compound, system, theory, remark, result
second transition state in the aqueous oxidation of the Si-Si bond of SiF3-SiH(SiH3)2 (a cluster model of silicon) by peracetic acid, "3 further explicit waters, etchant at 1 mol/L, multistep oxidation; at this point: 2 Si-O bonds form, Si-Si breaks and O-O breaks", ωB97M-V/SMD//B3LYP-D4, -, WBI of the Si–Si bond to the leaving group 0.69; q_IAO(central Si) 1.75 e; net atomic charge of the leaving Si from IAO population analysis -0.04 e; Wiberg bond order of the Si–O bond being formed 0.04
the second transition state in the aqueous cleavage of the Si-Si bond of SiH2(NH2)-SiH3 (a cluster model of silicon-rich nitride) by HF, "3 further explicit waters, etchant at 1 mol/L, associative path; at this point: Si-O forms", ωB97M-V/SMD//B3LYP-D4, a structure keeps a stray imaginary mode, WBI of the Si–Si bond to the leaving group 0.89; q_IAO(central Si) 0.94 e; net atomic charge of the leaving Si from IAO population analysis 0.27 e; Wiberg bond order of the Si–O bond being formed 0.10
"first intermediate in the aqueous cleavage of the Si-Si bond of SiHF-Si on an edge of a ten-atom cage cut from silicon and capped with H, as on a (100) face (a cluster model of silicon) by HF2⁻ with NH4⁺", "3 further explicit waters, etchant at 1 mol/L, its parts already together, associative path; at this point: adduct", ωB97M-V/SMD//B3LYP-D4, -, WBI of the Si–Si bond to the leaving group 0.94; q_IAO(central Si) 0.82 e; net atomic charge of the leaving Si from IAO population analysis -0.01 e
the first transition state in the aqueous cleavage of the Si-Si bond of SiF3-SiH2F (a cluster model of silicon) by HF, "3 further explicit waters, etchant at 1 mol/L, associative path; at this point: Si-F forms, Si-O forms and H transfer", ωB97M-V/SMD//B3LYP-D4, -, WBI of the Si–Si bond to the leaving group 0.87; q_IAO(central Si) 1.61 e; net atomic charge of the leaving Si from IAO population analysis 0.82 e
first transition state in the aqueous cleavage of the Si-Si bond of SiH2(NH2)-SiH3 (a cluster model of silicon-rich nitride) by HF2⁻, "3 further explicit waters, etchant at 1 mol/L, associative path; at this point: Si-F forms", ωB97M-V/SMD//B3LYP-D4, -, WBI of the Si–Si bond to the leaving group 0.99; q_IAO(central Si) 0.74 e; net atomic charge of the leaving Si from IAO population analysis 0.42 e; Wiberg bond order of the Si–F bond being formed 0.04
"first transition state in the aqueous cleavage of the Si-Si bond of SiF-Si at a corner of a ten-atom cage cut from silicon and capped with H, as on a (111) face (a cluster model of silicon) by water (helped by NH3)", "3 further explicit waters, etchant at 1 mol/L, associative path; at this point: Si-O forms and H transfer", ωB97M-V/SMD//B3LYP-D4, -, WBI of the Si–Si bond to the leaving group 0.80; q_IAO(central Si) 0.75 e; net atomic charge of the leaving Si from IAO population analysis 0.08 e; Wiberg bond order of the Si–O bond being formed 0.35
first intermediate in the aqueous oxidation of the Si-Si bond of SiHF2-SiH3 (a cluster model of silicon) by H2O2 with F⁻, "3 further explicit waters, etchant at 1 mol/L, its parts already together, multistep oxidation; at this point: adduct", ωB97M-V/SMD//B3LYP-D4, -, WBI of the Si–Si bond to the leaving group 0.92; q_IAO(central Si) 1.30 e; net atomic charge of the leaving Si from IAO population analysis 0.31 e; Wiberg bond order of the new Si–O bond 0.35
first transition state in the aqueous oxidation of the Si-Si bond of SiH(OSiH3)(SiH3)-SiH3 (a cluster model of silicon's native oxide) by H2O2 with NH3, "3 further explicit waters, etchant at 1 mol/L, its parts already together, multistep oxidation; at this point: Si-O forms and H transfer", ωB97M-V/SMD//B3LYP-D4, -, WBI of the Si–Si bond to the leaving group 0.96; q_IAO(central Si) 0.68 e; net atomic charge of the leaving Si from IAO population analysis 0.36 e; Wiberg bond order of the Si–O bond being formed 0.14
the second transition state in the aqueous oxidation of the Si-Si bond of SiF3-SiH(SiH3)2 (a cluster model of silicon) by H2O2, "3 further explicit waters, etchant at 1 mol/L, multistep oxidation; at this point: Si-O forms, Si-Si breaks, O-O breaks and H transfer", ωB97M-V/SMD//B3LYP-D4, -, WBI of the Si–Si bond to the leaving group 0.66; q_IAO(central Si) 1.76 e; net atomic charge of the leaving Si from IAO population analysis -0.05 e
second intermediate in the aqueous cleavage of the Si-Si bond of SiF3-SiH2CH3 (a cluster model of carbon-doped silicon) by F⁻, "3 further explicit waters, etchant at 1 mol/L, associative path; at this point: adduct", ωB97M-V/SMD//B3LYP-D4, -, WBI of the Si–Si bond to the leaving group 0.84; q_IAO(central Si) 1.66 e; net atomic charge of the leaving Si from IAO population analysis 0.46 e; Wiberg bond order of the new Si–O bond 0.32
second transition state in the aqueous cleavage of the Si-Si bond of Si(NH2)3-SiH3 (a cluster model of silicon-rich nitride) by HF2⁻, "3 further explicit waters, etchant at 1 mol/L, associative path; at this point: Si-F forms", ωB97M-V/SMD//B3LYP-D4, -, WBI of the Si–Si bond to the leaving group 0.88; q_IAO(central Si) 1.43 e; net atomic charge of the leaving Si from IAO population analysis 0.30 e; Wiberg bond order of the Si–F bond being formed 0.16
TS2 for aqueous cleavage of the Si-Si bond of Si(OH)3-SiH2F (silicon cluster model) by OH⁻, "3 further explicit waters, etchant at 1 mol/L, associative path; at this point: Si-Si breaks", ωB97M-V/SMD//B3LYP-D4, -, WBI of the Si–Si bond to the leaving group 0.36; q_IAO(central Si) 1.78 e; net atomic charge of the leaving Si from IAO population analysis 0.35 e